First-principles data

Compound & Space group & Theory & Remark & Result & experiment \\
\hline
sellaite (magnesium difluoride) & - & r²SCAN & - & top Γ-point phonon frequency ν_max with the long-range dipole-dipole (LO-TO) correction 628 cm-1 & - \\
zircon-type lutetium vanadate & I4₁/amd & PBE+U & - & top Γ-point phonon frequency ν_max with the long-range dipole-dipole (LO-TO) correction 931 cm-1 & - \\
γ-cuprous iodide & - & r2SCAN+D4 & - & top Γ-point phonon frequency ν_max with the long-range dipole-dipole (LO-TO) correction 149 cm-1; LO(Γ) frequency 149 cm-1 & zone-centre LO phonon 147 cm⁻¹ (zinc blende, 190 K, Raman) \\
perovskite potassium cobalt trifluoride & Pm3̄m & r2SCAN+U, with HSE06's ε∞ & - & top Γ-point phonon frequency ν_max with the long-range dipole-dipole (LO-TO) correction 528 cm-1 & - \\
rock-salt ytterbium(II) sulfide & Fm3̄m & vdW-DF3-opt2 & the same as without the splitting, since it is a metal in vdW-DF3-opt2 & top Γ-point phonon frequency ν_max with the long-range dipole-dipole (LO-TO) correction 233 cm-1 & zone-centre LO phonon 272 cm⁻¹ (IR) \\
Ti2InC & P63/mmc & LDA & the same as without the splitting, since it is a metal in LDA & top Γ-point phonon frequency ν_max with the long-range dipole-dipole (LO-TO) correction 665 cm-1 & - \\
yttrium vanadate & I4₁/amd & HSEsol & - & top Γ-point phonon frequency ν_max with the long-range dipole-dipole (LO-TO) correction 1007 cm-1 & - \\
magnetite (Fe3O4) & Fd-3m & PBEsol+U, on the crystal relaxed again in that, with a U of 3.5 eV on Fe & - & top Γ-point phonon frequency ν_max with the long-range dipole-dipole (LO-TO) correction 653 cm-1 & - \\
scheelite lithium yttrium fluoride & - & BLYP & - & top Γ-point phonon frequency ν_max with the long-range dipole-dipole (LO-TO) correction 543 cm-1 & - \\
rock-salt EuS & Fm-3m & vdW-DF3-opt2 & the same as without the splitting, since it is a metal in vdW-DF3-opt2 & top Γ-point phonon frequency ν_max with the long-range dipole-dipole (LO-TO) correction 216 cm-1 & zone-centre LO phonon 266.5 cm⁻¹ (cubic, IR measurement) \\
bismuth manganese trioxide & C2/c & rev-vdW-DF2 & the same as without the splitting, since it is a metal in rev-vdW-DF2 & top Γ-point phonon frequency ν_max with the long-range dipole-dipole (LO-TO) correction 520 cm-1 & - \\
ZnAl2O4 spinel & Fd-3m & PBE+D3 & - & top Γ-point phonon frequency ν_max with the long-range dipole-dipole (LO-TO) correction 803 cm-1 & - \\
zinc-blende carborundum & - & HSE06+D3 & - & top Γ-point phonon frequency ν_max with the long-range dipole-dipole (LO-TO) correction 1018 cm-1; LO(Γ) frequency 1018 cm-1 & zone-centre LO phonon 972.7 cm⁻¹ (3C, single crystal, 298 K, zero-pressure value of fit to pressure-dependent data, Raman scattering) \\
pyrochlore yttrium dititanate & Fd3̄m & r2SCAN+rVV10 & - & top Γ-point phonon frequency ν_max with the long-range dipole-dipole (LO-TO) correction 792 cm-1 & - \\
Ta2AlC MAX phase & P63/mmc & OFR2 & the same as without the splitting, since it is a metal in OFR2 & top Γ-point phonon frequency ν_max with the long-range dipole-dipole (LO-TO) correction 663 cm-1 & - \\
zirconium trisulphide & P2₁/m & PBEsol & - & top Γ-point phonon frequency ν_max with the long-range dipole-dipole (LO-TO) correction 515 cm-1 & - \\